First-principles data

Crystal, Symmetry, measured, Theory, Result
RuO(PO4), "C2/c, no. 15", -, r2SCAN, density 4.17 g/cm³; energy above competing phases -25 meV/atom; cohesive energy 5.08 eV/atom
strontium tungstate, "P6422, no. 181", "SrWO4 (scheelite, I41/a): density = 6.35 g/cm³ (calculated from X-ray cell)", PBE, density 4.42 g/cm³; cohesive energy 6.38 eV/atom
KCo2ScSe4, P-3m1, -, r2SCAN+rVV10, density 4.58 g/cm³; energy above competing phases 66 meV/atom; cohesive energy 4.27 eV/atom
BaCo2(PO4)2·H2O, "C2, no. 5", -, r2SCAN+U, density 4.09 g/cm³; energy above competing phases 6 meV/atom